Calculated properties

Q: What does transition-state theory on HSE06-D3(BJ)//r2SCAN+rVV10 (no better than guessing on published processes) give for the initial uptake of MoCl5 with no inhibitor on Cu2O(100) at a bridging OH coverage of 5.6 nm⁻² (a proxy for the native oxide on Cu) versus amorphous SiO2 at a surface OH coverage of 4.1 nm⁻² (P_prec = 10 Pa) (remark: r2SCAN+rVV10 missed its lab check on sticking probabilities; first steps on ideal surfaces, not a film's selectivity; one patch of a glass that a learned potential made; the slab has a lower form; this approach missed its lab check on selectivity; uptake on SiO2 may be too low; uptake on oxidised Cu may be too high)?
A: The log10 of the uptake rate on oxidised Cu over that on SiO2 (250 °C) is 0.3, the log10 of the uptake rate on oxidised Cu over that on SiO2 (400 °C) is 1.1 and the log10 of the uptake rate on oxidised Cu over that on SiO2 (550 °C) is 1.6.